r2SCAN predicts that an O atom (bonded to 2 Ga and 2 Zn; 3.07 Å from the defect) at an O vacancy holding two H (charge 0; as two H on metals; the missing O was bonded to 3 Zn; nearest metals Zn at 1.6 Å, Zn at 2.1 Å, Zn at 2.3 Å, Zn at 3.1 Å and In at 3.7 Å) in amorphous phase of InGaZnO4 (270 K/ps quench) (remark: not checked against measurements; a learned potential made the glass; with the core hole its sign may differ) has an initial-state O 1s core-level shift (CLS) from the mean O binding energy in the defect-free film of -0.15 eV and an initial-state ΔBE(O 1s) vs. the same atom without the defect of -0.11 eV.